crystal, symmetry, system, method, remark, result
Co, P63/mmc, "cleavage through a sheet of Fe on Co sites in the (0001) plane, 4.78 Fe per nm² or 1 per 4 primitive cells of the plane, neutral cell, cut between atomic planes 1.98 Å apart", r²SCAN on rescaled PBEsol geometries, not checked against measurements, "W_sep(with Fe) − W_sep(pure) per Fe atom for rigid cleavage -0.01 eV; ideal cleavage strength (rigid separation, estimated at the opening where the PBEsol stress peaks) 34.7 GPa; relative change in cohesive strength vs. the pure crystal (estimated at the separation where the PBEsol traction peaks) 0.0 %"
Cu, Fm-3m, "brittle cleavage along a (111) sheet of Fe solutes occupying Cu lattice sites, Fe coverage 4.52 atoms nm⁻² or 1 per 4 primitive 1×1 cells, no net cell charge, cleavage through a 2.06 Å interlayer gap", r²SCAN+rVV10 on r²SCAN geometries, not checked against measurements, "W_sep(with Fe) − W_sep(pure) per Fe atom for rigid cleavage 0.11 eV; ideal cleavage strength (rigid separation, estimated at the opening where the r2SCAN stress peaks) 24.2 GPa; relative change in maximum cleavage stress with respect to the pristine crystal, estimated at the separation where the r²SCAN traction peaks 0.6 %"